wurtzite aluminum nitride (P6_3mc, no. 186), pair made of a B substitutional on Al and a S substitutional on N, charge 0, spin 1/2, about Cs symmetry, nucleus: Al with 4 N at 1.87 to 1.93 Å, 3.09 Å from the atom with the most spin, mean of 2 alike by r2SCAN on HSE06 geometries (remark: this charge is never the stable one; the isotropic part lacks core polarization) -> isotropic ²⁷Al hyperfine coupling a 17.7 MHz, axial ²⁷Al hyperfine coupling b (A∥ = a + 2b) 1.30 MHz
corundum (alumina), pair made of a C substitutional on O and a Zn substitutional on Al, charge 0, spin 1/2, about C1 symmetry, nucleus: Al with 5 O at 1.85 to 1.99 Å and 1 C at 2.04 Å, 2.04 Å from the atom with the most spin by r2SCAN on HSE06 geometries (remark: this charge is never the stable one; the isotropic part lacks core polarization) -> isotropic ²⁷Al hyperfine coupling a 44.5 MHz, axial ²⁷Al hyperfine coupling b (A∥ = a + 2b) 6.75 MHz